Calculated properties

1. bare tungsten(110), reaction [C7H5O2]* + Hf(NMe2)4 → NMe2* + [C7H5O2]Hf(NMe2)3* (Hf(NMe2)4 = tetrakis(dimethylamido)hafnium) at a full inhibitor layer of benzoic acid (bound by PhCOOH → C7H5O2* + ½ H2; 2.0 per nm²), supercell area of 1.48 nm²: r2SCAN+rVV10 (remark: not checked against measurements) apparent barrier (transition state vs. separated reactants) 1.57 eV, activation barrier from the adsorbed state 2.48 eV, reaction energy from the separated reactants to the adsorbed products -0.39 eV
2. bare copper(111), reaction [C5H7O2]* + Ru(chd)(CO)3 → [C5H7O2]Ru(chd)(CO)2* + CO (Ru(chd)(CO)3 = tricarbonyl(1,3-cyclohexadiene)ruthenium) at a full inhibitor layer of acetylacetone (enol) (bound by Hacac → C5H7O2* + ½ H2; 2.7 per nm²), supercell area of 1.48 nm²: rev-vdW-DF2//r2SCAN+rVV10 (remark: not checked against measurements; a structure isn't fully relaxed; from a constrained structure, not a true saddle) apparent barrier (transition state vs. separated reactants) 1.86 eV, activation barrier from the adsorbed state 2.01 eV
3. bare molybdenum(110), reaction MoCl5 → MoCl4* + Cl* at a full inhibitor layer of hexanethiol (bound by HexSH → C6H13S* + ½ H2; 5.9 per nm²), cell footprint 1.54 nm², gas pressure set to 10 Pa: transition-state theory on optB88-vdW//r2SCAN+rVV10 (remark: not checked against measurements; each molecule is taken to wait as the bound ion; from a constrained structure, not a true saddle; the adsorbed precursor is ionized, so this holds only at about one per cell; the inhibitors move aside, over an unknown barrier; the top may be a constrained point on the way into the layer; with estimated vibrations) log10(k/s⁻¹) from the adsorbed state at 400 °C -8.8
4. bare TiN(100), MoCl5 adsorbed on a full inhibitor layer of ethanethiol (bound by EtSH → C2H5S* + ½ H2; 5.0 per nm²), 1.78 nm² cell: r2SCAN+rVV10 (remark: not checked against measurements; its electronic state is in doubt; the adsorbed precursor is ionized, so this holds only at about one per cell) adsorption energy for molecular (undissociated) adsorption, negative if favorable -1.02 eV
5. amorphous HfO₂ surface with an OH density of 6.7 nm⁻², reaction [C6H6N]* + Hf(OiPr)4 → OiPr* + [C6H6N]Hf(OiPr)3 (Hf(OiPr)4 = tetraisopropoxohafnium) at a full inhibitor layer of aniline (bound by aniline + OH* → C6H6N* + H2O; 4.2 per nm²), supercell area of 1.19 nm²: HSE06-D3(BJ)//r2SCAN+rVV10 (remark: not checked against measurements; one patch of a glass that a learned potential made; the separated products may be too high) net reaction energy with reactants and products at infinite separation 0.74 eV
6. bare ruthenium(0001), bis(1-dimethylamino-2-propoxo)copper adsorbed, supercell area of 1.57 nm²: transition-state theory on r2SCAN+rVV10 (remark: the adsorbed molecule has a nearly broken bond) Arrhenius parameter Ea of molecular desorption at 250 °C 4.45 eV, log10 of the attempt frequency for molecular desorption in s⁻¹ at 250 °C 19.3, lg(k_des/s⁻¹), molecular desorption, T = 150 °C -33.8, lg(k_des/s⁻¹), molecular desorption, T = 250 °C -23.6, lg(k_des/s⁻¹), molecular desorption, T = 350 °C -16.7, lg(k_des/s⁻¹), molecular desorption, T = 450 °C -11.8
7. amorphous SiO₂ surface with an OH density of 4.1 nm⁻², reaction [C7H5O2]* + HfCl4 → Cl* + [C7H5O2]HfCl3 at a full inhibitor layer of benzoic acid (bound by PhCOOH + OH* → C7H5O2* + H2O; 3.4 per nm²), cell footprint 1.45 nm², gas pressure set to 10 Pa: transition-state theory on rev-vdW-DF2//r2SCAN+rVV10 (remark: not checked against measurements; an unconfirmed saddle; one patch of a glass that a learned potential made; the slab has a lower form; with estimated vibrations) Arrhenius activation energy of the reaction from the adsorbed state at 250 °C 1.24 eV, log10(k/s⁻¹) from the adsorbed state at 250 °C 1.2, log10(k_rev/s⁻¹) at 250 °C 5.8, log10 of the reactive sticking probability at 250 °C -9.3
8. amorphous TiO₂ surface with an OH density of 4.1 nm⁻², reaction Ru(acac)2(CO)2 → Ru(acac)(CO)2* + acac* (Ru(acac)2(CO)2 = bis(acetylacetonato)dicarbonylruthenium), cell footprint 1.46 nm², gas pressure set to 10 Pa: transition-state theory on HSE06-D3(BJ)//r2SCAN+rVV10 (remark: r2SCAN+rVV10 missed its lab check on sticking probabilities; a lower, reacted state exists; one patch of a glass that a learned potential made; the saddle may be that of another motion) Arrhenius activation energy of the reaction from the adsorbed state at 250 °C 0.48 eV, log10(k/s⁻¹) from the adsorbed state at 250 °C 8.6, log10(k_rev/s⁻¹) at 250 °C 12.6, base-10 logarithm of the per-site forward rate in s⁻¹ at 250 °C, assuming no reverse reaction 4.1
9. H-terminated Si₀.₅Ge₀.₅(100)-(2×1) (one H per dimer atom), SiCl4 adsorbed, supercell area of 1.22 nm²: transition-state theory on ωB97M-V//r2SCAN+rVV10 (remark: not checked against measurements; one random arrangement of the alloy) lg(k_des/s⁻¹), molecular desorption, T = 150 °C 11.8, lg(k_des/s⁻¹), molecular desorption, T = 250 °C 12.6, lg(k_des/s⁻¹), molecular desorption, T = 350 °C 13.1
10. β-Si3N4(0001) with 6.0 OH and 6.0 NH per nm², carrying the product of O-H* + RuCpEt(CO)2 → O-Ru(C5H5)(CO)2* + C2H6, H2 adsorbed, supercell area of 1.50 nm²: optB88-vdW//r2SCAN+rVV10 (remark: not checked against measurements; the slab has a lower form) adsorption energy for molecular (undissociated) adsorption, negative if favorable -0.11 eV
11. bare rhodium(111), reaction [C6H6N]* + Ru(tmm)(CO)3 → [C6H6N]Ru(tmm)(CO)2* + CO (Ru(tmm)(CO)3 = tricarbonyl(trimethylenemethane)ruthenium) at a full inhibitor layer of aniline (bound by aniline → C6H6N* + ½ H2; 3.0 per nm²), less one molecule per cell,, cell footprint 0.99 nm², gas pressure set to 10 Pa: transition-state theory on rev-vdW-DF2//r2SCAN+rVV10 (remark: not checked against measurements; from a constrained structure, not a true saddle; its electronic state is in doubt; r2SCAN+rVV10's magnetism here may be an artefact; with estimated vibrations) Arrhenius activation energy of the reaction from the adsorbed state at 250 °C 0.33 eV, log10(k/s⁻¹) from the adsorbed state at 250 °C 8.2, log10(k_rev/s⁻¹) at 250 °C 0.7, base-10 logarithm of the per-site forward rate in s⁻¹ at 250 °C, assuming no reverse reaction -0.1
12. Cu2O(100) with 5.6 bridging OH per nm² (a model of copper's native oxide), reaction C2H5O* + H2O → EtOH + OH* at a full inhibitor layer of ethanol (bound by EtOH + OH* → C2H5O* + H2O; 5.6 per nm²), 1.43 nm² cell, gas at 10 Pa: transition-state theory on HSE06-D3(BJ)//r2SCAN+rVV10 (remark: r2SCAN+rVV10 missed its lab check on layers' densities and losses) Arrhenius activation energy of the reaction from the adsorbed state at 250 °C 0.76 eV, log10(k/s⁻¹) from the adsorbed state at 250 °C 4.6, log10(k_rev/s⁻¹) at 250 °C 9.5, log10 of the reactive sticking probability at 250 °C -10.8
13. Si(100)-(2×1), with one H on each dimer atom, carrying the product of Ru(PhEt)(Et-chd) → Ru(PhEt)* + Et-chd, reaction RuH(PhEt)* + H2 → RuH2(PhEt·H)*, 1.18 nm² cell: optB88-vdW//r2SCAN+rVV10 (remark: not checked against measurements; a lower path may exist; the precursor's own reaction is doubtful) activation barrier from the adsorbed state 1.33 eV, apparent barrier (transition state vs. separated reactants) 1.22 eV
14. bare NiSi(010) surface, indexed in Pnma with b as the shortest axis, reaction MoO2Cl2 → MoOCl2* + O* at a full inhibitor layer of butanethiol (bound by BuSH → C4H9S* + H*; 4.4 per nm²), less one molecule per cell,, supercell area of 1.13 nm²: rev-vdW-DF2//r2SCAN+rVV10 (remark: not checked against measurements; from a constrained structure, not a true saddle; the reference layer relaxed to a lower form; the slab has a lower form; the top may be a constrained point on the way into the layer) apparent barrier (transition state vs. separated reactants) -0.17 eV, inhibitor-induced shift in transition-state energy (inhibited minus uninhibited surface, each at its best site) 1.47 eV
15. bare cobalt(0001), reaction Hf(NMe2)4 → C8H23HfN4* + H* (by C-H scission; Hf(NMe2)4 = tetrakis(dimethylamido)hafnium) at a full inhibitor layer of butanal (bound by butanal → C4H7O* + ½ H2; 6.1 per nm²), less one molecule per cell,, cell footprint 1.47 nm², gas pressure set to 10 Pa: transition-state theory on optB88-vdW//r2SCAN+rVV10 (remark: not checked against measurements; an unconfirmed saddle; the inhibitors move aside, over an unknown barrier; the reference layer relaxed to a lower form; with estimated vibrations) Arrhenius activation energy of the reaction from the adsorbed state at 250 °C 1.76 eV, log10(k/s⁻¹) from the adsorbed state at 250 °C -7.1, log10 of the reactive sticking probability at 250 °C -19.0